DFT results

| Formula | System | Method | Remark | IR intensity increase ΔI per cell, as one line of the same peak height [km/mol] |
|---|---|---|---|---|
| α-quartz SiO2(10-10) with 7.6 vicinal silanols per nm² | gain peak (mostly the symmetric C-H stretch of CH3 bonded to Si) in the infrared difference spectrum (after less before, reacting groups only, field normal to the surface, 20 cm-1 line width) of the step O-H* + SiMe3(NMe2) → O-SiMe3* + HNMe2, 1.3 nm² cell | r²SCAN+rVV10 | not checked against measurements; the product may have lower forms | 8.1 |